## the reaction Rh(acac)(cod)* → Rh(acac)* + cod* on Rh(211) precovered with 7.9 O per nm², 1.78 nm² cell, acac: acetylacetonate, cod: 1,5-cyclooctadiene
r²SCAN+rVV10//rev-vdW-DF2 results
remark: the same calculation in rev-vdW-DF2 missed its lab check on clean surfaces' barriers; the surface itself rearranges; DFT didn't follow the whole path; the slab's lower magnetic state isn't used
barrier height from the adsorbed reactant to the transition state: 1.45 eV